Computed values

Formula, Space group, System, Theory, Remark, Result
Ti4Mo2Mn7, R-3m, -, DFT (r2SCAN), -, total magnetic moment per atom 0.00 μB/atom
Gd2SnO5, Cm, -, r2SCAN+rVV10, the magnetic order is undecided, max. atomic moment 6.85 μB; saturation magnetic polarisation Js 0.00 T; energy change from FM to the most stable non-FM ordering -4 meV per magnetic atom
Si4C4HF, P3m1, -, DFT (r2SCAN), -, bulk modulus B 91 GPa
La2AlO4, I4/mmm, -, DFT (r2SCAN), -, ΔHf -3.44 eV atom⁻¹
BaGa2GeTe5, Pc, -, DFT (r2SCAN), -, atomic volume 34.6 A^3/atom
Y3Ni16P4Se14, P-3, NM calculation, r2SCAN+rVV10, -, calculated density 5.86 g/cc; cohesive energy Ec 4.56 eV atom⁻¹; electronic DOS g(EF) 0.737 per eV per atom
LaMn2SiC, Cmcm, -, DFT (r2SCAN), -, max. atomic moment 2.59 μB; saturation magnetic polarisation Js 0.00 T; magnitude of the spin polarisation of the Fermi-level density of states 0.00 %; energy change from FM to the most stable non-FM ordering -110.7 meV per magnetic atom
Zn2AlO2(AsO4), Cmcm, -, r2SCAN+rVV10, -, ΔHf -2.02 eV atom⁻¹